[PBEsol ΔSCF on r2SCAN+rVV10 geometries] hydroxylated monoclinic HfO₂ (1̄11) facet with 2.3 terminal OH and 2.3 μ-OH groups per nm², N atom (bonded to O and Co) of intact adsorbed Co(CO)3(NO), 0.76 nm⁻² coverage (remark: not checked against measurements; a bond of the surface opens): change in nitrogen 1s binding energy from that of nitrogen bonded to oxygen and cobalt in Co(CO)₃(NO) vapor = -2.93 eV
[HSE06 ΔSCF on r2SCAN geometries] hexagonal gallium nitride, Be substituting for Ga complexed with F substituting for N, charge +1, atom: N with 1 Be at 1.70 Å and 3 Ga at 1.95 to 1.97 Å, 1.7 Å from the defect (remark: such values missed their lab check): N 1s core-level binding energy shift from the defect-free crystal = 0.11 eV